First-principles data

- SbNbF8 [C2/m]: DFT (PBE) N(E) within ~0.2 eV of EF 0.259 states/eV per atom
- rock-salt CdTe [Fm-3m]: DFT (PBE) N(E) within ~0.2 eV of EF 0.440 states/eV per atom, ⟨vF⟩ 5.398 10⁵ m/s
- NbMoIrAg intermetallic [Pmm2]: rSCAN N(E) within ~0.2 eV of EF 0.726 states/eV per atom
- Y₂BiO₂ (yttrium bismuth oxide) [I4/mmm], +0.75% (001) biaxial strain: DFT (PBE) (remark: doubtful) N(E) within ~0.2 eV of EF 0.124 states/eV per atom
- LaAu intermetallic [Cmcm]: SCAN N(E) within ~0.2 eV of EF 0.648 states/eV per atom, ⟨vF⟩ 4.930 10⁵ m/s
- AgTe2Se [I4/mmm], -4.5% uniaxial strain along [001]: DFT (PBEsol) (remark: doubtful) N(E) within ~0.2 eV of EF 0.477 states/eV per atom, E_strain 13.13 meV/atom
- cubic TiH₂: DFT (PBEsol) N(E) within ~0.2 eV of EF 0.579 states/eV per atom, ⟨vF⟩ 1.909 10⁵ m/s
- TiW [Pm-3m]: RPBE N(E) within ~0.2 eV of EF 1.725 states/eV per atom, ⟨vF⟩ 4.333 10⁵ m/s
- Mo [Im3̄m]: WC N(E) within ~0.2 eV of EF 0.621 states/eV per atom, ⟨vF⟩ 8.047 10⁵ m/s
- LaRhAs [I41md]: DFT (r2SCAN) N(E) within ~0.2 eV of EF 0.506 states/eV per atom
- Pd2GeSi [P21], +1.2% biaxial strain in the (001) plane: DFT-LDA N(E) within ~0.2 eV of EF 0.309 states/eV per atom
- Ga3Al [I4/mmm], at 16 GPa: DFT-LDA N(E) within ~0.2 eV of EF 0.362 states/eV per atom
- PbSnBi2 [R3m]: PBE+D3(BJ) N(E) within ~0.2 eV of EF 0.342 states/eV per atom, ⟨vF⟩ 3.462 10⁵ m/s
- CoTi [P-3m1], on the lattice of CoAl: DFT (PBEsol) N(E) within ~0.2 eV of EF 1.295 states/eV per atom, spin polarisation in the vicinity of the Fermi level -42.73 %, largest atomic spin magnetic moment 1.789 μB
- NbW intermetallic [Cmme]: DFT (PBE) N(E) within ~0.2 eV of EF 0.649 states/eV per atom
- HfCSi [Fdd2], at 1.5 GPa: AM05 N(E) within ~0.2 eV of EF 0.245 states/eV per atom
- TiNbMo₄ intermetallic [P2/m], pressurized to 1.5 GPa: DFT (PBE) N(E) within ~0.2 eV of EF 0.768 states/eV per atom
- Hf₂NbNiSi₄ (hafnium niobium nickel silicide) [Pm]: DFT-LDA N(E) within ~0.2 eV of EF 0.464 states/eV per atom
- hexagonal Ni2In [P63/mmc]: DFT (PBE) (remark: doubtful) N(E) within ~0.2 eV of EF 0.662 states/eV per atom
- La₂HgPbSi₂ (lanthanum mercury lead silicide) [Imm2], [100] axis strained uniaxially by +1.5%: PW91 N(E) within ~0.2 eV of EF 0.371 states/eV per atom
- SrNbO2Se [P4/mmm], at 10 GPa: AM05 (remark: doubtful) N(E) within ~0.2 eV of EF 0.278 states/eV per atom
- IrPt₃GeSi₃ [Pm]: optB88-vdW N(E) within ~0.2 eV of EF 0.263 states/eV per atom
- VCr₃Si₄ (vanadium chromium silicide) [R3], +2.4% (0001) biaxial strain: DFT-LDA N(E) within ~0.2 eV of EF 0.914 states/eV per atom, E_strain 16.99 meV/atom, avg. in-plane stress (+ = tension) 9.077 GPa
- MoTaS₂Se₂ [Pm]: DFT-LDA N(E) within ~0.2 eV of EF 0.542 states/eV per atom
- YRu₂P₂ (yttrium ruthenium phosphide) [I4/mmm], [001] axis strained uniaxially by +1%: LDA (VWN) N(E) within ~0.2 eV of EF 0.376 states/eV per atom
- Fe₃Co₃Si₂ (iron cobalt silicide) [R3m]: DFT (PBEsol) N(E) within ~0.2 eV of EF 0.461 states/eV per atom, spin polarisation in the vicinity of the Fermi level -4.38 %, largest atomic spin magnetic moment 2.675 μB
- Co2PdNiGe4 [Pm], +0.75% biaxial strain in the (001) plane: DFT (r2SCAN) N(E) within ~0.2 eV of EF 0.376 states/eV per atom
- Cd₂LiGe (cadmium lithium germanide) [F4̄3m]: DFT (PBE) N(E) within ~0.2 eV of EF 0.438 states/eV per atom, ⟨vF⟩ 8.846 10⁵ m/s, second-order elastic constant C11 44.87 GPa, second-order elastic constant C12 58.85 GPa, second-order elastic constant C44 9.46 GPa
- InNi₃ intermetallic [I4/mmm], in the unit cell of TaNi₃: DFT (PBE) N(E) within ~0.2 eV of EF 1.093 states/eV per atom, ⟨vF⟩ 2.641 10⁵ m/s, largest atomic spin magnetic moment 0.000 μB
- MgZn [Pm-3m]: DFT-LDA N(E) within ~0.2 eV of EF 0.319 states/eV per atom, ⟨vF⟩ 13.05 10⁵ m/s
- PbAu₂PAs [Amm2], in the unit cell of Au₂PbPSb: DFT (PBE) N(E) within ~0.2 eV of EF 0.453 states/eV per atom
- K₂TaBiO₆ (potassium tantalum bismuth oxide) [P4/mmm], in the unit cell of K₂TaNbO₆: DFT-LDA N(E) within ~0.2 eV of EF 0.095 states/eV per atom